Simulation summary

HSE06 run on monoclinic HfO2 [P21/c], Rh on Hf's site, charge +2, spin 3/2, about C1 symmetry (remark: a lower, rearranged state exists) finished: combined contribution of all hafnium atoms to the net spin magnetisation = -0.03 electrons, combined contribution of all oxygen atoms to the net spin magnetisation = 1.89 electrons, combined contribution of all rhodium atoms to the net spin magnetisation = 1.14 electrons
r²SCAN on HSE06 geometries run on hafnium(IV) silicate [I41/amd], vanadium-on-hafnium substitution, charge q = -1, electron spin 1, symmetry ≈ Cs finished: combined contribution of all hafnium atoms to the net spin magnetisation = 0.01 electrons, combined contribution of all oxygen atoms to the net spin magnetisation = 0.09 electrons, combined contribution of all silicon atoms to the net spin magnetisation = 0.01 electrons, combined contribution of all vanadium atoms to the net spin magnetisation = 1.89 electrons